Computed values

TiSi₂ [#63], Cl interstitial defect by RPBE + defect scattering theory (remark: not checked against measurements; a host atom left its site as it relaxed) → average residual resistivity per at.% over crystal directions, dilute limit 73.1 μΩ cm per at.%
indium zinc oxide (amorphous, 1 In per 5 Zn), O atom (bonded to 4 Zn at 1.91 to 2.02 Å), non-defective cell, melt-quench realization 2 by r²SCAN (remark: such values missed their lab check; a learned potential made the glass) → C_Q(¹⁷O) 3.34 MHz, electric field gradient asymmetry parameter 0.53
adsorbate-free Mo (110) facet, Cl atom (bonded to 3 Mo of the surface; one of 3 alike) of reacted Si(nPr)Cl3 (split into C3H7Si (on Mo) and 3 × Cl (on Mo)), surface coverage 0.89 nm⁻² by r²SCAN on r²SCAN+rVV10 geometries (remark: other products may be lower) → initial-state Bader charge of Cl (no core hole) -0.64 e, Cl Bader charge (core-hole state, incl. hole charge) -0.11 e, Bader electron gain ΔN of the adsorbate in response to core ionization (overestimates the transferred charge) 0.53, initial-state Cl 2p3/2 CLS range over like atoms (max − min) 0.12 eV
amorphous Ga-Zn oxide (Ga:Zn = 2:1), Ga atom (bonded to 4 O and 1 H; to 5 O without the defect; 1.87 Å from the defect) at an O vacancy holding one H (charge +1; as H on metal; the missing O was bonded to 3 Ga; nearest metals Ga at 1.8 Å, Ga at 2.0 Å, Ga at 2.3 Å, Ga at 3.3 Å and Zn at 3.4 Å) by r²SCAN (remark: such values missed their lab check; a learned potential made the glass) → ⁷¹Ga quadrupolar coupling constant C_Q 23.1 MHz, electric field gradient asymmetry parameter 0.62
clean TiN(100) vs. a-SiO₂ with 4.1 OH/nm², initial uptake of TiCl4 after the inhibitor acetic acid (100 Pa; a full layer wherever it stays), precursor pressure at the surface 10 Pa by transition-state theory on rev-vdW-DF2//r²SCAN+rVV10 (no better than guessing on published processes) (remark: this method missed its lab check on sticking probabilities; first steps on ideal surfaces, not a film's selectivity; one patch of a glass that a learned potential made; the limits are for a further step that takes 1 s or no time; the slab has a lower form; this approach missed its lab check on selectivity; uptake on TiN(100) is rough) → log₁₀ of uptake rate on TiN(100) over SiO₂ (lower limit, 150 °C) -4.2, upper bound on log10(r_TiN(100)/r_SiO₂) at 150 °C 6.8
GaAs, substitutional Cl impurity at the As site, charge +1, spin 1/2, about C3v symmetry, nucleus: As with 4 Ga at 2.44 to 2.45 Å, 10.19 Å from the atom with the most spin, mean of 3 alike by DD-PBE0 on HSE06 geometries (remark: this charge is never the stable one; the isotropic part lacks core polarization) → ⁷⁵As isotropic hyperfine coupling constant a_iso 19.1 MHz, b(⁷⁵As) (anisotropic hf term, A∥ = a + 2b) 0.31 MHz
adlayer of WCp on W(110), A = 1.78 nm² by optB88-vdW//rev-vdW-DF2 (remark: not checked against measurements; lies above a mixture of thinner and denser layers in rev-vdW-DF2) → average formation energy per adsorbate at a coverage of 1.1 nm⁻², relative to bulk W and gas-phase CH₄ and H₂ 4.45 eV
amorphous In-Ga-Zn oxide (In:Ga:Zn = 2:1:2), O atom (of a hydroxyl; neighbours Zn at 1.94 Å (which has 4 O), Zn at 2.03 Å (4 O), In at 2.43 Å (6 O); H at 0.973 Å; 0.97 Å from the defect) at interstitial H (charge -1; as a hydroxyl; nearest metals Zn at 2.3 Å, In at 2.5 Å, Zn at 2.5 Å, In at 2.6 Å and Ga at 2.7 Å) by r²SCAN (remark: not checked against measurements; a learned potential made the glass; it may ionize in a larger cell; metals trap two of the electrons, and in HSE06 such forms are almost never as stable as charge +1; includes a lasting rearrangement of the glass; without the cell's charged background, about 0.2 eV higher per unit of positive charge; with the core hole its sign may differ) → initial-state O 1s binding energy relative to the average for oxygen in the defect-free film 0.59 eV, change in the atom's initial-state O 1s binding energy on introducing the defect 0.80 eV